r2SCAN+rVV10 with HSE06 band edges gives a Br vacancy defect (Vac_Br) in ordered Cs0.4Rb0.6Br [C2/m, #12] (site 2d at 0 0.5 0.5) a unpaired electrons (charge +1) of 0.00 and a unpaired electrons (charge 0) of 1.
r2SCAN+rVV10 with HSE06 band edges predicts that Mn on Zn's site in AgZn2InTe4 [I-42m] has a unpaired electrons (charge 0) of 5.
r2SCAN with HSE06 band edges gives a vanadium-on-Ge substitution in Ag2GeS3 [Cmc2_1, #36] a unpaired electrons (charge +1) of 0.00, a unpaired electrons (charge 0) of 1 and a unpaired electrons (charge -1) of 2.
r2SCAN with HSE06 band edges gives a Hf vacancy defect (Vac_Hf) in scheelite hafnium germanate (remark: further charges may be stable) a unpaired electrons (charge +3) of 1, a unpaired electrons (charge +2) of 0.00, a unpaired electrons (charge 0) of 0.00, a unpaired electrons (charge -3) of 1 and a unpaired electrons (charge -4) of 0.00.